DFT results

compound; space group; case; theory; remark; isotropic ¹³⁹La hyperfine coupling a [MHz]; axial ¹³⁹La hyperfine coupling b (A∥ = a + 2b) [MHz]
hexagonal La2O3; P-3m1; Y on La's site next to Y on La's site, charge +1, spin 1/2, about Cs symmetry, nucleus: La with 7 O at 2.36 to 2.69 Å, 2.64 Å from the atom with the most spin; PBEsol on HSE06 geometries; the isotropic part lacks core polarization; -11.3; -0.89